| Compound | Symmetry | Functional | ΔE(VB1–VB2) [eV] |
|---|---|---|---|
| K2AtF | #129 | r²SCAN+rVV10 | 0.00 |